First-principles data

crystal  space group  case  functional  remark  result
VPO5  P4/nmm  input structure in space group P4/n  r2SCAN meta-GGA  -  Voigt–Reuss–Hill shear modulus 45.11 GPa; VRH Young's modulus 111.1 GPa; c11 300.8 GPa; c12 92.10 GPa; c13 25.92 GPa
α-Cs2CdI4  -  -  PET-MAD-S 1.6+D3(BJ) (machine-learned potential)  -  Voigt–Reuss–Hill shear modulus 4.23 GPa; VRH Young's modulus 11.03 GPa; VRH Poisson's ratio 0.305; polycrystalline P-wave velocity 1.846 km/s; transverse acoustic velocity vT in polycrystalline form 0.978 km/s; θD^el 89.83 K
HfSHCl  R3m  -  rev-vdW-DF2  -  Voigt–Reuss–Hill shear modulus 31.50 GPa; VRH Young's modulus 78.75 GPa; c11 194.7 GPa; c12 54.35 GPa; c13 10.56 GPa
CaMnAs  P4/nmm  under an applied pressure of 4.5 GPa  PET-OMat-S (machine-learned potential)  -  Voigt–Reuss–Hill shear modulus 51.28 GPa; VRH Young's modulus 128.6 GPa; c11 151.5 GPa; c12 67.59 GPa; c13 58.96 GPa; c33 116.7 GPa
NbV5C3  P31m  -  PET-OMAD-S (machine-learned potential)  -  Voigt–Reuss–Hill shear modulus 85.58 GPa; VRH Young's modulus 226.2 GPa; c11 407.9 GPa; c12 114.3 GPa; c13 115.9 GPa; c33 390.0 GPa
Sr2CdSb2  Cmc21  -  DFT (PBEsol)  -  Voigt–Reuss–Hill shear modulus 19.39 GPa; VRH Young's modulus 48.81 GPa; VRH Poisson's ratio 0.259; polycrystalline P-wave velocity 3.321 km/s; transverse acoustic velocity vT in polycrystalline form 1.895 km/s
Pd4In3Sn3  P3m1  -  PET-OMat-S (machine-learned potential)  -  Voigt–Reuss–Hill shear modulus 13.68 GPa; VRH Young's modulus 38.75 GPa; c11 84.70 GPa; c12 77.29 GPa; c13 64.21 GPa; c33 117.0 GPa
Ba2TiSnS6  P4mm  -  SevenNet-0 (machine-learned potential)  doubtful: it relaxed to a cell whose proportions differ from the given one's by over 8%  Voigt–Reuss–Hill shear modulus 14.39 GPa; VRH Young's modulus 38.34 GPa; c11 77.92 GPa; c12 33.35 GPa; c13 24.86 GPa; c33 41.58 GPa
YSeCl  Pmmn  -  rev-vdW-DF2  -  Voigt–Reuss–Hill shear modulus 14.34 GPa; VRH Young's modulus 36.72 GPa; VRH Poisson's ratio 0.280
Au2SnBi  P-6m2  -  PET-OMat-S (machine-learned potential)  -  Voigt–Reuss–Hill shear modulus 10.65 GPa; VRH Young's modulus 30.31 GPa; energy relative to the Cm phase 11.52 meV atom⁻¹; VRH Poisson's ratio 0.422; polycrystalline P-wave velocity 2.586 km/s; transverse acoustic velocity vT in polycrystalline form 0.948 km/s
Y3InS6  Cmc21  -  PET-MAD-S 1.6 (machine-learned potential)  -  Voigt–Reuss–Hill shear modulus 30.94 GPa; VRH Young's modulus 80.44 GPa; VRH Poisson's ratio 0.300; polycrystalline P-wave velocity 5.183 km/s; transverse acoustic velocity vT in polycrystalline form 2.770 km/s; θD^el 321.0 K
Ba2Na4Sn2SeS5Te2  Cm  -  PET-OMat-S+D3(BJ) (machine-learned potential)  -  Voigt–Reuss–Hill shear modulus 15.23 GPa; VRH Young's modulus 38.64 GPa; VRH Poisson's ratio 0.268; polycrystalline P-wave velocity 3.385 km/s; transverse acoustic velocity vT in polycrystalline form 1.904 km/s; θD^el 209.9 K
K2YBiS4  P2/m  -  AM05  -  Voigt–Reuss–Hill shear modulus 26.14 GPa; VRH Young's modulus 64.90 GPa; VRH Poisson's ratio 0.241; polycrystalline P-wave velocity 4.405 km/s; transverse acoustic velocity vT in polycrystalline form 2.573 km/s
NiAg3  P63/mmc  -  SevenNet-l3i5 (machine-learned potential)  -  Voigt–Reuss–Hill shear modulus 40.36 GPa; VRH Young's modulus 109.2 GPa; c11 180.0 GPa; c12 105.5 GPa; c13 82.74 GPa; c33 212.3 GPa
B2 PuSe  -  -  SevenNet-l3i5 (machine-learned potential)  -  Voigt–Reuss–Hill shear modulus 39.81 GPa; VRH Young's modulus 97.56 GPa; c11 147.9 GPa; c12 14.84 GPa; c44 27.85 GPa; VRH Poisson's ratio 0.225
ordered GeSe0.25Te0.75  Cm  -  SG4  -  Voigt–Reuss–Hill shear modulus 36.87 GPa; VRH Young's modulus 88.43 GPa; VRH Poisson's ratio 0.199; polycrystalline P-wave velocity 3.925 km/s; transverse acoustic velocity vT in polycrystalline form 2.405 km/s
Nb6MoCo  Pmmm  -  MACE-MPA-0 (machine-learned potential)  -  Voigt–Reuss–Hill shear modulus 46.46 GPa; VRH Young's modulus 129.9 GPa; VRH Poisson's ratio 0.398; polycrystalline P-wave velocity 5.596 km/s; transverse acoustic velocity vT in polycrystalline form 2.308 km/s; θD^el 302.7 K
IrRh6Cd  P4/mmm  with the lattice vectors of IrRh6Zn  r2SCAN meta-GGA  -  Voigt–Reuss–Hill shear modulus 150.8 GPa; VRH Young's modulus 389.6 GPa; c11 470.7 GPa; c12 235.4 GPa; c13 238.0 GPa; c33 444.6 GPa
BaScAuTe3  Cmcm  -  PET-OMat-S+D3(BJ) (machine-learned potential)  -  Voigt–Reuss–Hill shear modulus 16.32 GPa; VRH Young's modulus 43.39 GPa; VRH Poisson's ratio 0.329; polycrystalline P-wave velocity 2.986 km/s; transverse acoustic velocity vT in polycrystalline form 1.507 km/s; θD^el 163.1 K
Sr2MnO3  C2/c  -  PET-OMat-S (machine-learned potential)  not the ground state  Voigt–Reuss–Hill shear modulus 32.27 GPa; VRH Young's modulus 83.54 GPa; VRH Poisson's ratio 0.295; polycrystalline P-wave velocity 4.872 km/s; transverse acoustic velocity vT in polycrystalline form 2.629 km/s; θD^el 343.2 K
CaBiF6  P-3  -  SevenNet-l3i5 (machine-learned potential)  doubtful  Voigt–Reuss–Hill shear modulus 16.25 GPa; VRH Young's modulus 42.61 GPa; highest phonon frequency at q = 0 for the cell used in the calculation 496.7 cm^-1; ΔE relative to the R-3 configuration 104.1 meV atom⁻¹; VRH Poisson's ratio 0.311; polycrystalline P-wave velocity 4.252 km/s
Lu2BiO2  I4/mmm  -  SevenNet-0 (machine-learned potential)  -  Voigt–Reuss–Hill shear modulus 20.98 GPa; VRH Young's modulus 57.92 GPa; c11 139.8 GPa; c12 113.1 GPa; c13 53.03 GPa; c33 80.31 GPa
CsZn4P2As  P4/mmm  -  r2SCAN meta-GGA  -  Voigt–Reuss–Hill shear modulus 26.47 GPa; VRH Young's modulus 65.71 GPa; c11 109.0 GPa; c12 15.12 GPa; c13 20.79 GPa
TiS2  P63mc  -  rev-vdW-DF2  -  Voigt–Reuss–Hill shear modulus 22.83 GPa; VRH Young's modulus 57.37 GPa; c11 134.6 GPa; c12 25.38 GPa; c13 12.80 GPa; c33 41.11 GPa